Simulation summary

wurtzite AlN co-doped with B (16.7% of cation sites) and Y (16.7% of cation sites) (stress-free, one quasi-random Al32B8Y8N48 cell) was studied in DFT-r2SCAN, where its longitudinal sound velocity v33^D equals 9.16 km s⁻¹. wurtzite AlN co-doped with Mg (4.17% of cation sites) and Ta (2.08% of cation sites) (stress-free, one quasi-random Al45Mg2TaN48 cell) was studied in DFT-HSE06, where its longitudinal sound velocity v33^D equals 10.47 km s⁻¹. wurtzite GaN doped with 16.7% Lu on the cation sites ((0001) film at +3% biaxial strain, one quasi-random Ga40Lu8N48 cell) was studied in DFT (LDA) (remark: not checked against measurements), where its longitudinal sound velocity v33^D equals 6.37 km s⁻¹. wurtzite GaN with Mg on 8.33% of the cation sites and Nb on 4.17% of the cation sites (stress-free, one quasi-random Ga42Mg4Nb2N48 cell) was studied in r²SCAN+rVV10 (remark: not checked against measurements), where its longitudinal sound velocity v33^D equals 7.88 km s⁻¹.